Computed values

DFT (r2SCAN) run on glassy InGaZnO4, Ga atom (bonded to 4 O; 3.67 Å from the defect) at interstitial H (charge -1; as a hydroxyl; nearest metals Zn at 2.4 Å, Zn at 2.5 Å, In at 2.6 Å, Zn at 3.0 Å and Ga at 3.4 Å) (remark: such values missed their lab check; a learned potential made the glass; metals trap two of the electrons, and in HSE06 such forms are almost never as stable as charge +1) finished: ⁷¹Ga C_Q = -17.2 MHz, EFG tensor asymmetry = 0.08